mBEEF gives a tetragonal HfGe2BiO8(1 0 0) slab [I-4m2] (t_film = 6.8 Å) (remark: doubtful) a work function of 7.16 eV.
r2SCAN+SOC gives a tetragonal intermetallic Sc5Ru4Rh(1 1 0) slab [P4/mmm] (t_film = 4.5 Å) a work function of 3.57 eV.
PBEsol gives a hexagonal intermetallic Ca3Au2AgIn3(10-10) slab [P-62m] (t_film = 20.5 Å) a work function of 3.22 eV.
r2SCAN predicts that a (1 0 0)-oriented surface of tetragonal barium silver gallium germanide (BaAg2GaGe) [P4/nmm] (t_film = 4.5 Å) has a work function of 3.00 eV.
vdW-DF gives a rhombohedral intermetallic IrNi(10-10) slab [R-3m] (t_film = 5.3 Å) (remark: doubtful) a work function of 4.58 eV.
r2SCAN predicts that the (10-10) surface of Ti4Nb3Pt2 [P-3m1] (7.7 Å film) has a work function of 3.86 eV.
HSE06 gives a (110) film of Ta3Pt4 (about 7 Å thick, with Nb for the outermost Ta) a work function of 4.68 eV.
mBEEF gives an orthorhombic Ti3NSe(1 1 0) slab [Cmcm] (t_film = 6.1 Å) a work function of 3.67 eV.
HSE06 gives a rhombohedral intermetallic AgZn2Ga(11-20) slab [R3m] (t_film = 4.4 Å) a work function of 4.25 eV.
vdW-DF3-opt1 predicts that a hexagonal Sc4InC2S(11-20) slab [P-6m2] (t_film = 5.0 Å) has a work function of 3.57 eV.
PBEsol predicts that a tetragonal intermetallic Hf5NbFe4(1 0 1) slab [P4/mmm] (t_film = 6.1 Å) has a work function of 4.05 eV.
WC predicts that a (001) slab of intermetallic Au6Ag5In (t_film ≈ 12 Å, surface ∥ parent {110}_tet, Pd replacing the outermost Au) has a work function of 4.49 eV.
HSE06 gives a (10-11)-oriented surface of rhombohedral titanium carbide (Ti4C) [R-3m] (t_film = 10.3 Å) a work function of 3.08 eV.
PBEsol predicts that a tetragonal intermetallic Zr2AuAl2(1 0 0) slab [P4/mbm] (t_film = 9.8 Å) has a work function of 3.83 eV.
r2SCAN+SOC gives a tetragonal intermetallic Sc2RuBi(1 1 0) slab [P4/mmm] (t_film = 4.6 Å) a work function of 4.09 eV.
PBEsol predicts that a tetragonal intermetallic Fe4Pt4Ni(1 1 0) slab [I4/mmm] (t_film = 11.4 Å) has a work function of 4.98 eV.